Formula  Space group  Theory  Result
Pd2AuSi4  R-3m  r2SCAN  plasma frequency 5.93 eV; rms Fermi velocity 9.07 ×10⁵ m/s; resistivity times mean free path 13.3 ×10⁻¹⁶ Ω m²; lowest plasma frequency 5.14 eV; highest plasma frequency 6.28 eV; resistivity times mean free path along best axis 12.0 ×10⁻¹⁶ Ω m²
A-site-ordered perovskite Ru4Cu3LaO12  -  r2SCAN  plasma frequency 2.02 eV; rms Fermi velocity 2.18 ×10⁵ m/s; resistivity times mean free path 29.7 ×10⁻¹⁶ Ω m²; spin polarisation of current -100 %
Co3VHf2  No. 166  r2SCAN  plasma frequency 3.78 eV; rms Fermi velocity 2.96 ×10⁵ m/s; resistivity times mean free path 11.1 ×10⁻¹⁶ Ω m²; lowest plasma frequency 3.58 eV; highest plasma frequency 4.15 eV; resistivity times mean free path along best axis 9.48 ×10⁻¹⁶ Ω m²
Na2SrLaF8  I-4m2  r2SCAN  plasma frequency 1.12 eV; rms Fermi velocity 0.99 ×10⁵ m/s; resistivity times mean free path 42.0 ×10⁻¹⁶ Ω m²; lowest plasma frequency 0.41 eV; highest plasma frequency 1.34 eV; resistivity times mean free path along best axis 29.9 ×10⁻¹⁶ Ω m²
Sn3GaPd4Y2  No. 115  r2SCAN  plasma frequency 4.79 eV; rms Fermi velocity 6.17 ×10⁵ m/s; resistivity times mean free path 13.8 ×10⁻¹⁶ Ω m²; lowest plasma frequency 3.75 eV; highest plasma frequency 5.23 eV; resistivity times mean free path along best axis 11.6 ×10⁻¹⁶ Ω m²
NbSiP  No. 139  r2SCAN  plasma frequency 3.64 eV; rms Fermi velocity 4.51 ×10⁵ m/s; resistivity times mean free path 18.6 ×10⁻¹⁶ Ω m²; lowest plasma frequency 3.35 eV; highest plasma frequency 3.78 eV; resistivity times mean free path along best axis 18.5 ×10⁻¹⁶ Ω m²
RhNi2Mg3  No. 164  r2SCAN  plasma frequency 4.77 eV; rms Fermi velocity 8.02 ×10⁵ m/s; resistivity times mean free path 17.7 ×10⁻¹⁶ Ω m²; lowest plasma frequency 4.64 eV; highest plasma frequency 4.83 eV; resistivity times mean free path along best axis 17.2 ×10⁻¹⁶ Ω m²
Au4Mg3Y  No. 123  r2SCAN  plasma frequency 6.92 eV; rms Fermi velocity 9.52 ×10⁵ m/s; resistivity times mean free path 10.1 ×10⁻¹⁶ Ω m²; lowest plasma frequency 6.77 eV; highest plasma frequency 7.22 eV; resistivity times mean free path along best axis 8.95 ×10⁻¹⁶ Ω m²
Y6PtP2Se3  C2/m  r2SCAN  plasma frequency 2.61 eV; rms Fermi velocity 3.73 ×10⁵ m/s; resistivity times mean free path 29.3 ×10⁻¹⁶ Ω m²; lowest plasma frequency 2.04 eV; highest plasma frequency 2.90 eV; resistivity times mean free path along best axis 25.6 ×10⁻¹⁶ Ω m²
SrCa2Ag6  P6/mmm  r2SCAN  plasma frequency 5.30 eV; rms Fermi velocity 8.73 ×10⁵ m/s; resistivity times mean free path 15.9 ×10⁻¹⁶ Ω m²; lowest plasma frequency 4.44 eV; highest plasma frequency 5.68 eV; resistivity times mean free path along best axis 14.0 ×10⁻¹⁶ Ω m²
Co7Hf  No. 123  r2SCAN  plasma frequency 3.71 eV; rms Fermi velocity 3.29 ×10⁵ m/s; resistivity times mean free path 14.3 ×10⁻¹⁶ Ω m²; lowest plasma frequency 3.27 eV; highest plasma frequency 4.45 eV; resistivity times mean free path along best axis 8.91 ×10⁻¹⁶ Ω m²
τ4-Al3FeSi2  No. 60  r2SCAN  plasma frequency 2.73 eV; rms Fermi velocity 3.68 ×10⁵ m/s; resistivity times mean free path 26.4 ×10⁻¹⁶ Ω m²; lowest plasma frequency 2.11 eV; highest plasma frequency 3.61 eV; resistivity times mean free path along best axis 16.7 ×10⁻¹⁶ Ω m²
CaRuRhAs2  I-4m2  r2SCAN  plasma frequency 4.07 eV; rms Fermi velocity 5.60 ×10⁵ m/s; resistivity times mean free path 17.2 ×10⁻¹⁶ Ω m²; lowest plasma frequency 3.94 eV; highest plasma frequency 4.33 eV; resistivity times mean free path along best axis 15.5 ×10⁻¹⁶ Ω m²
PdP3  No. 204  r2SCAN  plasma frequency 2.47 eV; rms Fermi velocity 2.81 ×10⁵ m/s; resistivity times mean free path 25.3 ×10⁻¹⁶ Ω m²
Ru2TiSc  No. 123  r2SCAN  plasma frequency 6.17 eV; rms Fermi velocity 7.18 ×10⁵ m/s; resistivity times mean free path 9.85 ×10⁻¹⁶ Ω m²; lowest plasma frequency 6.01 eV; highest plasma frequency 6.48 eV; resistivity times mean free path along best axis 8.93 ×10⁻¹⁶ Ω m²
FeCaSi2  No. 11  r2SCAN  plasma frequency 2.44 eV; rms Fermi velocity 3.14 ×10⁵ m/s; resistivity times mean free path 27.6 ×10⁻¹⁶ Ω m²; lowest plasma frequency 1.64 eV; highest plasma frequency 3.35 eV; resistivity times mean free path along best axis 14.8 ×10⁻¹⁶ Ω m²